| compound | symmetry | system | method | result |
|---|---|---|---|---|
| La2NiZn3 | Pmm2 | - | PBEsol+DMFT | largest lasting moment of a d shell in the paramagnet 0.056 μB; largest instantaneous moment of a d shell 0.991 μB; mass enhancement of the quasiparticles 1.055 |
| SrIrIn | Pnma | - | r²SCAN | bulk modulus 79 GPa |
| MnCr2Co3 | C2/m | on the lattice of MnPt2Co3 | r²SCAN | magnetic moment 2.59 μB/atom |
| SiSSe | P2_1/c | - | HSE06+D3 | onset of strong absorption (10 per μm) 4.379 eV; reflectance at 589 nm 14.79 %; refractive index at 589 nm 2.250; extinction coefficient at 589 nm 0.000; refractive index at 193 nm 2.898; extinction coefficient at 193 nm 1.081 |